intermediate in the aqueous oxidation of the Si-Si bond of SiF3-SiH2PH2 (a cluster model of phosphorus-doped silicon) by peracetic acid, 3 further explicit waters, etchant at 1 mol/L, multistep oxidation; at this point: adduct
functional: B3LYP-D4/C-PCM
r(Si–Si_leaving): 2.362 Å
Si-O bond length (entering group): 1.809 Å
new bond–leaving group bond angle: 85 degrees

INT2 for cleavage of the Si-Si bond of the silicon model cluster Si(SiH$_{3}$)(OH)$_{2}$-SiH$_{3}$ by OH⁻ in aqueous solution, 2 further explicit waters, etchant at 1 mol/L, associative path; at this point: with the bond broken and a new group on the center
functional: B3LYP-D4/C-PCM
r(Si–Si_leaving): 4.269 Å

intermediate in the aqueous oxidation of the Si-Si bond of SiH(OH)-Si on an edge of a ten-atom cage cut from silicon and capped with H, as on a (100) face (a cluster model of silicon) by H2O2 with HF, 3 further explicit waters, etchant at 1 mol/L, its parts already together, multistep oxidation; at this point: adduct
functional: B3LYP-D4/C-PCM
r(Si–Si_leaving): 2.364 Å

the first intermediate in the aqueous cleavage of the Si-Si bond of SiF3-SiF3 (a cluster model of silicon) by HF2⁻, 3 further explicit waters, etchant at 1 mol/L, associative path; at this point: adduct
functional: B3LYP-D4/C-PCM
r(Si–Si_leaving): 2.328 Å